Computed values

Crystal	Space group	Theory	Remark	Mean distance from the Si site to its 3 nearest neighbours [Å]
monoclinic CrMoSi2S2	#10	DFT (PBEsol)	not the ground state	2.509